We ran GGA-PBEsol on UCo3 (R-3m) (+3% biaxial strain in the (0001) plane) and found that its perpendicular strain ε$_{⊥}$ along the (0001) normal is -2.204 %. When Ge3Si3N8 (R3) (+1.5% biaxial strain in the (0001) plane) is calculated with GGA-PBEsol, the perpendicular strain ε$_{⊥}$ along the (0001) normal is -0.706 %. We ran r2SCAN+rVV10 on Zr5Se8Te2 (P3m1) (-2% biaxial strain in the (0001) plane) and found that its perpendicular strain ε$_{⊥}$ along the (0001) normal is 0.982 %. We ran HSE06+D3 on Ga$_{7}$InS$_{3}$Se$_{5}$ (No. 156) ((0001)-plane biaxial strain: -1.5%) and found that its perpendicular strain ε$_{⊥}$ along the (0001) normal is 0.437 %.